Calculated properties

crystal & space group & case & theory & remark & result \\
\hline
tetragonal ThCuP$_2$ & P4/nmm, #129 & (102) surface & r2SCAN & on (102), with the saddle 0.57 eV below the gas & r2SCAN activation energy for NH$_3$ dissociation from the gas phase 0.00 eV \\
orthorhombic LaPd$_2$Pb & Pmma, #51 & (001) surface & r2SCAN+rVV10 & - & E$_{vac}$ − E$_F$ 3.73 eV \\